Calculated properties

We ran r2SCAN+rVV10 on the reaction Hf* + F* + NH3(g) → Hf(NH2)* + HF(g) at a top Hf atom (originally bonded to 6 F; already out on the surface, 6.3 Å from its lattice site) on F-terminated m-HfO2(-111) (18.3 F nm⁻²) (for a reconstructed variant of the surface, lateral cell area 1.31 nm²) (remark: not checked against measurements; the surface has many rebuilt forms, and lower ones may exist; the surface is metastable, as it has a lower form) and found that its ligand uptake energy (negative = exothermic) is 0.91 eV.
We ran RPBE//r2SCAN+rVV10 on the reaction Al(CH3)2* + F* + CH4(g) → Al(CH3)3* + HF(g) at a top Al atom (originally bonded to 6 F) on alpha-AlF3 (01-12), 6-fold coordinated site (A = 1.92 nm² per surface cell) (remark: not checked against measurements) and found that its ligand uptake energy (negative = exothermic) is 2.67 eV.
When the reaction ScBr* + F* + SiBr4(g) → ScBr2* + SiFBr3(g) at a top Sc atom (originally bonded to 6 F) on six-coordinated surface site of ScF3(100) (A = 1.62 nm² per surface cell) is calculated with r2SCAN+rVV10 (remark: not checked against measurements), the ligand uptake energy (negative = exothermic) is -0.57 eV.
We ran rev-vdW-DF2//r2SCAN+rVV10 on the reaction Zr(PEt3)* + PEt3(g) → Zr(PEt3)2* at the added Zr atom (originally bonded to 6 F) on β-ZrF4(100) with one added ZrF4 unit (1.54 nm² cell) (remark: not checked against measurements; a state may be metastable; crowded by its periodic images) and found that its ligand uptake energy (negative = exothermic) is -1.25 eV.
When the reaction Sn(acnac)2* + F* + Hacnac(g) → Sn(acnac)3* + HF(g) (acnac = 4-iminopent-2-en-2-olate) at a top Sn atom (originally bonded to 6 F) on SnF4 (001) (A = 1.65 nm² per surface cell) is calculated with HSE06-D3(BJ)//r2SCAN+rVV10 (remark: not checked against measurements; a state may be metastable), the ligand uptake energy (negative = exothermic) is 0.17 eV.
When the reaction Al* + DME(g) → Al(DME)* (DME = 1,2-dimethoxyethane) at a top Al atom (originally bonded to 3 F and 3 O) on fluorinated alpha-Al2O3(0001), 10.2 F/nm² (for a reconstructed variant of the surface, lateral cell area 1.37 nm²) is calculated with HSE06-D3(BJ)//r2SCAN+rVV10 (remark: not checked against measurements; a state may be metastable; the surface has many rebuilt forms, and lower ones may exist), the ligand uptake energy (negative = exothermic) is -2.33 eV.